First-principles data

BaZn2GeSn (I4mm, no. 107) by DFT-LDA → volume per atom 22 Å³ per atom
Sr2PbSnO (P4/mmm) by DFT (PBEsol) → bulk modulus B0 52 GPa
Ca3AsF3 (P21/m) by DFT (PBEsol) → computed VBM–CBM gap 0.8 eV
BaCaAg2Sn2 (Imm2), -0.75% biaxial strain in the (100) plane by DFT (PBEsol) → lowest optical-branch frequency at the BZ center (negative for an imaginary mode) 48.93 1/cm